formula  space group  case  functional  remark  result
HfO2/SiO2 on Si0.75Ge0.25(001) strained to Si  -  O atom (bonded to 2 Si at 1.62 Å with an angle of 147°; 3.4 Å from the defect's centre; 2.5 Å into the amorphous SiO2 from the Si0.75Ge0.25/SiO2 interface at the channel's upper face) at a Si dangling bond (backed by one Ge, one O and one Si) with added CH3 (charge 0; 0.2 Å into the amorphous SiO2 from the Si0.75Ge0.25/SiO2 interface at the channel's upper face) in a stack  PBEsol ΔSCF on HSE06 geometries  atoms' shifts narrowly missed their lab check; one small model of the interface; the alloy is an ordered stand-in  O 1s core-level shift (CLS) referenced to the mean binding energy within the a-SiO2 on the channel's upper side in the absence of the defect 0.02 eV; initial-state contribution to the O 1s core-level shift, referenced to the mean line in the defect-free amorphous SiO2 on the channel's upper face 0.04 eV; O 1s shift, final-state (screening) part, relative to the mean line inside the defect-free amorphous SiO2 on the upper face of the channel -0.02 eV
a-HfO2/a-SiO2 stack  -  O atom (bonded to 1 Si at 1.62 Å and 1 Hf at 1.98 Å with an angle of 130°; 2.4 Å from the defect's centre; 1.5 Å into the amorphous SiO2 from the interface) at interstitial H (charge -1; 1.5 Å into the amorphous SiO2 from the interface) in a stack  HSE06 ΔSCF  atoms' shifts narrowly missed their lab check; one small model of the interface; includes this model's interface dipole  O 1s BE shift (reference: mean peak position inside the amorphous HfO2, defect absent) -0.36 eV
hafnium zirconium oxide HfZrO4  Pc, #7  Sr_Hf-H_i associate, polar orthorhombic phase, Hf and Zr in alternate (001) planes, charge -1, atom: O with 1 H at 0.97 Å, 1 Hf at 2.10 Å, 1 Zr at 2.26 Å and 1 Sr at 2.43 Å, 1.0 Å from the defect  HSE06 ΔSCF on r2SCAN geometries  such values missed their lab check  ΔEB(O 1s) relative to the same site in the perfect lattice 1.96 eV; O 1s core-level binding energy shift relative to the average over O sites in the perfect crystal 1.72 eV
amorphous InGaZnO_x (In/Ga/Zn molar ratio 3/2/1)  -  O atom (neighbours Ga at 1.91 Å (which has 3 O), Ga at 2.06 Å (6 O), In at 2.16 Å (4 O), In at 2.29 Å (6 O); 3.27 Å from the defect) at an O vacancy holding one H (charge -1; as H on metal; the missing O was bonded to 1 In, 2 Ga and 1 Zn; nearest metals Ga at 1.8 Å, In at 1.9 Å, Ga at 2.3 Å, Zn at 2.3 Å and Ga at 3.5 Å)  r2SCAN ΔSCF  not checked against measurements; a learned potential made the glass; metals trap two of the electrons, and in HSE06 such forms are almost never as stable as charge +1; without the cell's charged background, about 0.2 eV higher per unit of positive charge  O 1s core-level binding energy shift relative to the O average in the defect-free film 0.11 eV
rutile TiO2  P42/mnm  Re on Ti's site, charge +3, atom: O with 1 Re at 1.86 Å and 2 Ti at 2.10 to 2.12 Å, 1.9 Å from the defect  HSE06 ΔSCF on r2SCAN geometries  such values missed their lab check  O 1s core-electron binding energy shift (ΔCEBE) relative to the pristine lattice 0.79 eV
Ir(111)-(2×2) with 0.25 ML of O in fcc sites  -  O atom (in C3CoNO4; bonded to C; O-C 1.17 Å) of reacted Co(CO)3(NO) (split into C2CoNO3 (on Ir) and CO (on Ir and O)), surface coverage 0.98 nm⁻²  PBEsol ΔSCF on r2SCAN+rVV10 geometries  not checked against measurements; other products may be lower  O 1s binding energy shift relative to O bonded to C in gas-phase Co(CO)3(NO) (work function of the adsorbate-free surface added) -3.25 eV
amorphous In-Ga-Zn oxide (In:Ga:Zn = 1:2:1)  -  O atom (of a hydroxyl; neighbours Zn at 1.95 Å (which has 4 O), Zn at 1.95 Å (4 O), In at 2.64 Å (4 O); H at 0.979 Å; 0.98 Å from the defect) at interstitial H (charge -1; as a hydroxyl; nearest metals Zn at 2.3 Å, Zn at 2.4 Å, Ga at 2.6 Å, Zn at 2.8 Å and Ga at 3.1 Å)  LAK ΔSCF on r2SCAN geometries  a learned potential made the glass; metals trap two of the electrons, and in HSE06 such forms are almost never as stable as charge +1; without the cell's charged background, about 0.2 eV higher per unit of positive charge  O 1s core-level binding energy shift relative to the O average in the defect-free film 0.61 eV
amorphous InGaZnO_x (In/Ga/Zn molar ratio 1/4/1)  -  O atom (of a hydroxyl; neighbours Zn at 2.09 Å (which has 4 O), In at 2.13 Å (5 O), Zn at 2.22 Å (5 O); H at 1.041 Å; 1.04 Å from the defect) at interstitial H (charge -1; as a hydroxyl; nearest metals Zn at 2.4 Å, Ga at 2.5 Å, In at 2.6 Å, Zn at 2.7 Å and Zn at 2.7 Å)  r2SCAN ΔSCF  a learned potential made the glass; it may ionize in a larger cell; metals trap two of the electrons, and in HSE06 such forms are almost never as stable as charge +1; without the cell's charged background, about 0.2 eV higher per unit of positive charge  O 1s core-level binding energy shift relative to the O average in the defect-free film -0.26 eV
(-111)-oriented monoclinic ZrO2 after surface hydroxylation (4.5 × 10¹⁴ OH/cm² in bridging sites)  -  O atom (bonded to C) of intact adsorbed CO, surface coverage 0.75 nm⁻²  HSE06 ΔSCF on r2SCAN+rVV10 geometries  not checked against measurements; less sure, as electrons probably drifted into a level that the hole pulls down  O 1s core-level shift (CLS) from the line of O bound to C in gas-phase CO -2.01 eV
amorphous InGaZnO_x (In/Ga/Zn molar ratio 2/3/1)  -  O atom (neighbours Ga at 1.85 Å (which has 4 O), In at 2.09 Å (5 O), In at 2.17 Å (5 O); 2.74 Å from the defect) at an O vacancy with one H 3.4 Å away (charge -1; as H on metal; the missing O was bonded to 2 In, 1 Ga and 1 Zn; the metals nearest to the vacant site are In at 1.5 Å, In at 1.8 Å, In at 2.6 Å, In at 2.8 Å and Ga at 3.4 Å)  HSE06 ΔSCF on r2SCAN geometries  not checked against measurements; a learned potential made the glass; metals trap two of the electrons, and in HSE06 such forms are almost never as stable as charge +1; without the cell's charged background, about 0.2 eV higher per unit of positive charge  O 1s core-level binding energy shift relative to the O average in the defect-free film 0.35 eV
a-Ga-Zn-O (cation ratio Ga:Zn = 1:1)  -  O atom (neighbours Ga at 1.80 Å (which has 4 O), Ga at 1.88 Å (4 O), Zn at 1.95 Å (5 O)), pristine structure from quench run 4  LAK ΔSCF on r2SCAN geometries  not checked against measurements; a learned potential made the glass  O 1s core-level binding energy shift relative to the O average in the defect-free film 0.06 eV
a-In-Zn-O (cation ratio In:Zn = 2:1)  -  O atom (neighbours In at 2.01 Å (which has 5 O), In at 2.08 Å (5 O), In at 2.13 Å (6 O); 3.47 Å from the defect) at an O vacancy holding one H (charge +1; as H on metal; the missing O was bonded to 2 In and 1 Zn; nearest metals Zn at 1.8 Å, In at 2.1 Å, In at 2.6 Å, In at 3.7 Å and Zn at 3.8 Å)  HSE06 ΔSCF on r2SCAN geometries  not checked against measurements; a learned potential made the glass; includes a lasting rearrangement of the glass; without the cell's charged background, about 0.2 eV higher per unit of positive charge  O 1s core-level binding energy shift relative to the O average in the defect-free film 0.03 eV
a-In-Ga-O (cation ratio In:Ga = 1:5)  -  hydroxyl's O at interstitial H (charge -1; with two electrons trapped on metals)  r2SCAN ΔSCF  a learned potential made the glass; without the cell's charged background, about 0.2 eV higher per unit of positive charge; some sites may ionize in a larger cell; some sites aren't minima in HSE06; most sites include a lasting rearrangement of the glass; most sites are probably less stable than at charge +1  mean O 1s binding-energy shift of the 3 sites coordinated by 1 In and 2 Ga, referenced to the mean for O in the defect-free film 1.30 eV
pristine hexagonal La2O3(0001)  -  surface O atom (bonded to 4 La; 0.8 Å below the adsorbate-free surface's top heavy atom; one of 2 alike) beside reacted NF3 (split into NO (with O from the slab, on La and O) and 3 × F (on La)), surface coverage 0.83 nm⁻²  HSE06 ΔSCF on r2SCAN+rVV10 geometries  its lab check passed, but had no case like this; the substrate's O line converged slowly; other products may be lower; a little less sure, as it converged slowly  O 1s core-level shift with respect to the substrate line 0.01 eV
amorphous HfO2 on amorphous In2O3  -  O atom (bonded to 2 In at 2.13 to 2.15 Å and 2 Hf at 2.18 to 2.25 Å; 2.3 Å from the defect's centre; 0.3 Å into the amorphous In2O3 from the interface) at an O vacancy (charge +2; 1.3 Å into the amorphous In2O3 from the interface) in a stack  PBEsol ΔSCF on HSE06 geometries  atoms' shifts narrowly missed their lab check; one small model of the interface; includes a wider rearrangement of the stack  defect-induced shift in the O 1s binding energy of the same atom 0.45 eV; O 1s binding-energy shift excluding final-state screening, vs. the same atom with no defect 0.53 eV; O 1s ΔBE, final-state part (with defect minus without, same atom) -0.08 eV
amorphous In2O3  -  O atom (neighbours In at 2.06 Å (which has 4 O), In at 2.09 Å (5 O), In at 2.10 Å (6 O); 2.94 Å from the defect) at an O vacancy with one H 2.6 Å away (charge -1; as H on metal; the missing O was bonded to 4 In; the metals nearest to the vacant site are In at 1.8 Å, In at 2.1 Å, In at 2.3 Å, In at 3.0 Å and In at 3.9 Å)  HSE06 ΔSCF on r2SCAN geometries  not checked against measurements; a learned potential made the glass; it may ionize in a larger cell; metals trap two of the electrons, and in HSE06 such forms are almost never as stable as charge +1; without the cell's charged background, about 0.2 eV higher per unit of positive charge  O 1s core-level binding energy shift relative to the O average in the defect-free film -0.14 eV
TiN(001)/monoclinic HfO2(010)/TiN(001) capacitor with excess oxygen (7.5 atoms/nm²)  -  added O atom (bonded to 6 Ti at 2.15 to 2.48 Å; 4.4 Å into the electrode from the electrode's outer plane) at O on N's site (4.4 Å into the electrode from the electrode's outer plane) in a stack  LAK ΔSCF on r2SCAN geometries  atoms' shifts narrowly missed their lab check; one small model of the interface; the shift's zero is unsure by a few tenths of an eV; includes this model's interface dipole  BE(O 1s) − mean BE(O 1s in defect-free monoclinic HfO2(010), 3–5.5 Å from the metal) 0.22 eV
amorphous HfO2 on monolayer WSe2  -  O atom (bonded to 2 Hf at 1.94 to 1.97 Å with an angle of 110°; 3.3 Å from the defect's centre; 1.3 Å into the amorphous HfO2 from the interface) at an O vacancy (charge 0; 4.2 Å into the amorphous HfO2 from the interface) in a stack  HSE06 ΔSCF on HSE06+D3(BJ) geometries  atoms' shifts narrowly missed their lab check; one small model of the interface  O 1s BE shift (reference: mean peak position inside the amorphous HfO2, defect absent) -1.39 eV
(101) surface of α-cristobalite SiO2 with a single-silanol density of 4.9 nm⁻²  -  O atom (in a molecule with no bond to the surface; bonded to S; accepting 2 H bonds from O) of intact adsorbed MeSO3H, surface coverage 0.61 nm⁻²  r2SCAN ΔSCF on r2SCAN+rVV10 geometries  not checked against measurements  core-level O 1s binding-energy shift (relative to O bonded to S in gaseous MeSO3H, 1.43 Å from its heavy neighbour) -0.50 eV; initial-state part of the O 1s shift (relative to O bonded to S in gaseous MeSO3H, 1.43 Å from its heavy neighbour) 0.45 eV; final-state (screening) part of the O 1s shift (relative to O bonded to S in gaseous MeSO3H, 1.43 Å from its heavy neighbour) -0.95 eV
a-InGaZnO4 (low density, 5.24 g/cc)  -  O atom (of a hydroxyl; neighbours Zn at 1.90 Å (which has 4 O), In at 2.14 Å (5 O); H at 0.972 Å; 0.97 Å from the defect) at interstitial H (charge +1; as a hydroxyl; nearest metals Zn at 2.5 Å, In at 2.7 Å, Zn at 3.0 Å, Zn at 3.1 Å and Ga at 3.4 Å)  r2SCAN ΔSCF  a learned potential made the glass; includes a lasting rearrangement of the glass; without the cell's charged background, about 0.2 eV higher per unit of positive charge  O 1s core-level binding energy shift relative to the O average in the defect-free film 0.96 eV
SiO2/Si0.75Ge0.25(110) strained to Si  -  O atom (bonded to 2 Si at 1.61 to 1.62 Å with an angle of 153°; 2.5 Å from the defect's centre; 4.9 Å into the amorphous SiO2 from the other interface) at an O vacancy (charge 0; 5.5 Å into the amorphous SiO2 from the interface) in a stack  HSE06 ΔSCF  atoms' shifts narrowly missed their lab check; one small model of the interface  defect-induced shift in the O 1s binding energy of the same atom -0.12 eV
a-Al2O3/a-SiO2 stack  -  O atom (bonded to 1 H at 1.00 Å and 2 Al at 1.85 to 1.92 Å; bonded to the added H; 2.6 Å into the amorphous Al2O3 from the interface) at an O vacancy with added 2 H (charge +2; 1.8 Å into the amorphous Al2O3 from the interface) in a stack  PBEsol ΔSCF on HSE06 geometries  atoms' shifts narrowly missed their lab check; one small model of the interface; includes a wider rearrangement of the stack  O 1s BE shift (reference: mean peak position inside the amorphous Al2O3, defect absent) 2.02 eV; initial-state term of the O 1s XPS chemical shift, measured from the mean peak position within the amorphous Al2O3 layer of the model without the defect 1.88 eV; core-hole screening part of the oxygen 1s XPS peak shift from the mean position inside the defect-free amorphous Al2O3 layer 0.14 eV
TiN(001)/amorphous ZrO2/TiN(001) with an excess of 5.2 O atoms nm⁻²  -  added O atom (bonded to 5 Ti at 2.00 to 2.31 Å; in the electrode's outer plane) at O on N's site (in the electrode's outer plane) in a stack  LAK ΔSCF on r2SCAN geometries  atoms' shifts narrowly missed their lab check; one small model of the interface; the shift's zero is unsure by a few tenths of an eV  O 1s core-level shift relative to the mean binding energy 3 to 5.5 Å from the metal in defect-free amorphous ZrO2 0.48 eV
Al2O3-covered Si(001)  -  O atom (bonded to 3 Al at 1.77 to 1.97 Å; 2.3 Å from the defect's centre; 5.2 Å into the amorphous Al2O3 from the interface) at an O vacancy (charge +2; 6.7 Å into the amorphous Al2O3 from the interface) in a stack  r2SCAN ΔSCF on HSE06 geometries  atoms' shifts narrowly missed their lab check; one small model of the interface; includes a wider rearrangement of the stack; atoms move off their sites  defect-induced shift in the O 1s binding energy of the same atom 0.71 eV
SiO2-covered Si(001)  -  O atom (bonded to 1 Si at 1.62 Å and 1 Sb at 1.98 Å with an angle of 135°; bonded to the added Sb; 1.7 Å into the amorphous SiO2 from the interface) at a Si dangling bond (backed by three O) with Sb in place of the Si (charge 0; 3.0 Å into the amorphous SiO2 from the interface) in a stack  PBEsol ΔSCF on HSE06 geometries  atoms' shifts narrowly missed their lab check; one small model of the interface  O 1s BE shift (reference: mean peak position inside the amorphous SiO2, defect absent) -1.49 eV; initial-state term of the O 1s XPS chemical shift, measured from the mean peak position within the amorphous SiO2 layer of the model without the defect -0.26 eV; core-hole screening part of the oxygen 1s XPS peak shift from the mean position inside the defect-free amorphous SiO2 layer -1.23 eV
orthorhombic Hf0.5Zr0.5O2 between W(001) electrodes  -  O atom (bonded to 2 W at 2.05 to 2.18 Å and 2 Hf at 2.14 to 2.21 Å; 3.9 Å from the defect's centre; 1.6 Å into the orthorhombic Hf0.5Zr0.5O2 from the electrode's outer plane that the polarization points towards) at F on O's site (2.1 Å into the orthorhombic Hf0.5Zr0.5O2 from the electrode's outer plane that the polarization points towards) in a stack  r2SCAN ΔSCF  atoms' shifts narrowly missed their lab check; one small model of the interface; the shift's zero is unsure by a few tenths of an eV  oxygen 1s binding-energy shift relative to the mean line of defect-free orthorhombic Hf0.5Zr0.5O2 atoms 3 to 5.5 Å from the metal 0.04 eV
monoclinic HfO2(-111) fluorinated to 18.3 F atoms/nm²  -  O atom (bonded to O, and to Hf of the surface) of intact adsorbed O3, surface coverage 0.76 nm⁻²  PBEsol ΔSCF on r2SCAN+rVV10 geometries  not checked against measurements; the surface is metastable, as it has a lower form; less sure, as electrons probably drifted into a level that the hole pulls down  O 1s binding energy shift relative to O bonded to O in gas-phase O3 -1.60 eV
amorphous InGaZnO_x (In/Ga/Zn molar ratio 3/1/1)  -  hydroxyl's O at interstitial H (charge -1; with two electrons trapped on metals)  HSE06 ΔSCF on r2SCAN geometries  a learned potential made the glass; without the cell's charged background, about 0.2 eV higher per unit of positive charge; most sites may ionize in a larger cell; some sites aren't minima in HSE06; most sites include a lasting rearrangement of the glass; most sites are probably less stable than at charge +1  mean O 1s core-level binding-energy shift over 33 sites (relative to the O mean in the defect-free film) 1.09 eV; lowest of 33 site-resolved oxygen 1s binding-energy shifts, with the oxygen mean in the defect-free film taken as zero 0.16 eV; highest of 33 site-resolved oxygen 1s binding-energy shifts, with the oxygen mean in the defect-free film taken as zero 2.26 eV; avg. ΔBE(O 1s) (9 sites bonded to 2 In, vs. mean O BE of the defect-free film) 0.85 eV; mean O 1s binding-energy shift of the 10 sites coordinated by 2 In and 1 Zn, referenced to the mean for O in the defect-free film 0.88 eV; mean O 1s binding-energy shift of the 4 sites coordinated by 1 In and 2 Zn, referenced to the mean for O in the defect-free film 1.31 eV
monoclinic HfO2(010) sandwiched between Mo(110) electrodes with 5.6 additional O atoms/nm²  -  O atom (bonded to 1 Al at 2.06 Å and 3 Hf at 2.08 to 2.23 Å; bonded to the added Al; 4.4 Å into the monoclinic HfO2(010) from the electrode's outer plane) at Al on Hf's site (3.3 Å into the monoclinic HfO2(010) from the electrode's outer plane) in a stack  LAK ΔSCF on r2SCAN geometries  atoms' shifts narrowly missed their lab check; one small model of the interface; atoms move off their sites; the shift's zero is unsure by a few tenths of an eV  BE(O 1s) − mean BE(O 1s in defect-free monoclinic HfO2(010), 3–5.5 Å from the metal) 0.10 eV
Si(110)/SiO2/HfO2 stack  -  O atom (bonded to 1 H at 0.97 Å and 3 Hf at 2.19 to 2.37 Å; bonded to the added H; 1.1 Å into the amorphous HfO2 from the SiO2/HfO2 interface nearest the channel's lower face) at interstitial H (charge +1; 1.2 Å into the amorphous HfO2 from the SiO2/HfO2 interface nearest the channel's lower face) in a stack  PBEsol ΔSCF on HSE06 geometries  atoms' shifts narrowly missed their lab check; one small model of the interface; a final state kept from drawing electrons into an empty level  defect-induced shift in the O 1s binding energy of the same atom 2.40 eV; O 1s binding-energy shift excluding final-state screening, vs. the same atom with no defect 1.62 eV; O 1s ΔBE, final-state part (with defect minus without, same atom) 0.78 eV
clean In0.5Ga0.5As(110) surface  -  O atom (bonded to O, and to As of the surface) of intact adsorbed O3, surface coverage 0.69 nm⁻²  HSE06 ΔSCF on r2SCAN+rVV10 geometries  not checked against measurements; the alloy is an ordered stand-in; at best metastable, as a reacted form is lower; less sure, as electrons probably drifted into a level that the hole pulls down  O 1s binding energy shift relative to O bonded to O in gas-phase O3 -5.08 eV
amorphous SiO2 on amorphous InGaZnO4 (model 2)  -  O atom (bonded to 1 H at 1.01 Å, 1 Ga at 1.89 Å and 1 In at 2.19 Å; bonded to the added H; 4.7 Å into the amorphous InGaZnO4 from the interface) at Al on Ga's site with added H (charge +1; 6.3 Å into the amorphous InGaZnO4 from the interface) in a stack  r2SCAN ΔSCF on HSE06 geometries  atoms' shifts narrowly missed their lab check; one small model of the interface; includes a wider rearrangement of the stack  O 1s BE shift (reference: mean peak position inside the amorphous InGaZnO4, defect absent) 1.38 eV